Computed values

Within r2SCAN+rVV10, cubic Ag3Sn7 [Im-3m] is found to have a density of 7.77 g/cm³, a cohesive energy of 3.20 eV/atom and a states at Fermi level of 0.528 per eV per atom. the (116) tetragonal Nb2Fe surface [I4/mmm] was studied in PBEsol, where its surface energy equals 2.58 J/m2. Within r2SCAN+U, BiNi2ScO6 [R3] is found to have a calculated band gap of 1.14 eV. Within r2SCAN+rVV10, hexagonal BiSnCl5 [P63/m] is found to have a formation energy of -0.97 eV/atom.